Simulation summary

At the RPBE//rev-vdW-DF2 level, (CH3)3CNH2 adsorbed on Ru(0001) precovered with 1.9 (Cp) per nm² (1.59 nm² cell) (remark: the same calculation in rev-vdW-DF2 missed its lab check on clean surfaces) shows an adsorption energy (negative if bound) of 0.19 eV.
At the rev-vdW-DF2//r2SCAN+rVV10 level, CoCp2 adsorbed on Si(111), with one Cl on each top Si atom (molecularly adsorbed at 0.87 per nm²) (remark: not checked against measurements; the gap nearly closes, so it's sensitive to the cell and method) shows an adsorption energy (negative if bound) of -0.89 eV.